[LDA] cubic hafnium platinum silicide (HfPtSi) (space group #216): lowest optical-branch frequency at the BZ center (negative for an imaginary mode) = 187.7 1/cm
[PBE+D3(BJ)] hexagonal WSSe (space group #187), -3% (0001) biaxial strain, out-of-plane dimension fixed: lowest optical-branch frequency at the BZ center (negative for an imaginary mode) = 32.64 1/cm, mean high-frequency relative permittivity = 12.95, polarization-averaged long-wavelength refractive index = 3.599
[GFN1-xTB (tight binding)] rhombohedral gallium aluminum phosphide (Ga3Al2P5) (space group #160): lowest optical-branch frequency at the BZ center (negative for an imaginary mode) = 51.56 1/cm
[PET-OMAD-S (machine-learned potential)] monoclinic ZrSn3S6Te2 (space group #8): lowest optical-branch frequency at the BZ center (negative for an imaginary mode) = 37.21 1/cm
[PET-MAD-S 1.6 (machine-learned potential)] hexagonal PdS (palladium sulfide) (space group #194): lowest optical-branch frequency at the BZ center (negative for an imaginary mode) = 87.47 1/cm
[EAM (force field)] ZrGa2-type TiAl2, ε_[010] = -1%, uniaxial: lowest optical-branch frequency at the BZ center (negative for an imaginary mode) = 205.5 1/cm
[RPBE] C15 SrRh2: lowest optical-branch frequency at the BZ center (negative for an imaginary mode) = 80.99 1/cm
[PET-OMat-S (machine-learned potential)] tetragonal lanthanum scandium aluminum oxide (La3ScAl2O9) (space group #123): lowest optical-branch frequency at the BZ center (negative for an imaginary mode) = -144.3 1/cm
[SevenNet-l3i5 (machine-learned potential)] monoclinic lithium copper aluminum oxide (LiCu3Al4O8) (space group #5): lowest optical-branch frequency at the BZ center (negative for an imaginary mode) = 59.45 1/cm
[MACE-MPA-0+D3(BJ) (machine-learned potential)] hexagonal MoSSe (space group #187), +2% (0001) biaxial strain: lowest optical-branch frequency at the BZ center (negative for an imaginary mode) = 20.35 1/cm
[r2SCAN+rVV10] InGa3Se3S (space group P3m1): lowest optical-branch frequency at the BZ center (negative for an imaginary mode) = 19.34 1/cm
[EAM (force field)] Co2NiPt3 (space group P-3m1): lowest optical-branch frequency at the BZ center (negative for an imaginary mode) = 79.71 1/cm
[PET-OMat-S (machine-learned potential)] monoclinic indium gallium aluminum antimonide (InGa2AlSb4) (space group #8): lowest optical-branch frequency at the BZ center (negative for an imaginary mode) = 33.37 1/cm
[GGA-PBE] rhombohedral lithium hafnium oxide (Li8HfO6) (space group #148): lowest optical-branch frequency at the BZ center (negative for an imaginary mode) = 182.7 1/cm
[PET-OMat-S (machine-learned potential)] orthorhombic Ni3O2F4 (space group #31) (remark: not the ground state): lowest optical-branch frequency at the BZ center (negative for an imaginary mode) = 98.99 1/cm
[MACE-MPA-0 (machine-learned potential)] tetragonal Mg2GeZnO4 (space group #123): lowest optical-branch frequency at the BZ center (negative for an imaginary mode) = -330.1 1/cm
[optB88-vdW] CdI2-type hafnium diselenide, [11-20], [0001] shear strain component = +1.5%: lowest optical-branch frequency at the BZ center (negative for an imaginary mode) = 88.29 1/cm
[GGA-PBEsol] rhombohedral MgTi intermetallic (space group #166): lowest optical-branch frequency at the BZ center (negative for an imaginary mode) = 122.8 1/cm
[GGA-PBE] monoclinic NbW2Mo intermetallic (space group #6): lowest optical-branch frequency at the BZ center (negative for an imaginary mode) = 141.9 1/cm
[Tersoff (force field)] rhombohedral SiGe (space group #160), +1% (0001) biaxial strain, out-of-plane dimension fixed: lowest optical-branch frequency at the BZ center (negative for an imaginary mode) = 170.0 1/cm
[GGA-PBEsol] beta-quartz silica: lowest optical-branch frequency at the BZ center (negative for an imaginary mode) = -64.26 1/cm
[PET-OMat-S (machine-learned potential)] TiWAl6 (space group P4/mmm): lowest optical-branch frequency at the BZ center (negative for an imaginary mode) = 126.1 1/cm
[SevenNet-0 (machine-learned potential)] tetragonal Fe3CoNi2 intermetallic (space group #123): lowest optical-branch frequency at the BZ center (negative for an imaginary mode) = 92.05 1/cm
[GGA-PBE] tetragonal SrHfO3 (space group I4/mcm) (remark: doubtful): lowest optical-branch frequency at the BZ center (negative for an imaginary mode) = -81.48 1/cm
[GGA-PBE] trigonal LuScO3 (lutetium scandate) (space group #156): lowest optical-branch frequency at the BZ center (negative for an imaginary mode) = 136.7 1/cm
[r²SCAN] B1 indium nitride, +1.5% strain along the [001] axis, no transverse cell relaxation: lowest optical-branch frequency at the BZ center (negative for an imaginary mode) = 228.3 1/cm
[GGA-PBEsol] SnGe3 (space group P-3m1): lowest optical-branch frequency at the BZ center (negative for an imaginary mode) = 35.96 1/cm
[MACE-MPA-0 (machine-learned potential)] tetragonal SrPbZrNbO6 (space group #82): lowest optical-branch frequency at the BZ center (negative for an imaginary mode) = -67.19 1/cm
[MACE-MPA-0 (machine-learned potential)] Al2NP (space group R3m): lowest optical-branch frequency at the BZ center (negative for an imaginary mode) = 157.7 1/cm
[Stillinger-Weber (force field)] tetragonal Cd2ZnS2Se (space group #119), -0.5% (001) biaxial strain: lowest optical-branch frequency at the BZ center (negative for an imaginary mode) = 87.63 1/cm
[MACE-MPA-0+D3(BJ) (machine-learned potential)] monoclinic scandium gallium oxide (ScGaO3) (space group #8): lowest optical-branch frequency at the BZ center (negative for an imaginary mode) = 58.75 1/cm
[GGA-PBE] rhombohedral iridium cobalt silicide (IrCo3Si4) (space group #146), -2% (0001) biaxial strain: lowest optical-branch frequency at the BZ center (negative for an imaginary mode) = 142.3 1/cm